Within r²SCAN, an orthorhombic WTaCsO₆(011) slab (Imma) (remark: may be polar) is found to have a surface energy of 1.0 J m⁻².